DFT results

Compound & Space group & Case & Method & Ionization energy [eV] \\
\hline
CuAlTeO$_{6}$ & P4$_{2}$nm, no. 102 & (101) surface plane, terminated by O over Al, from the bulk band edges & HSE & 8.30 \\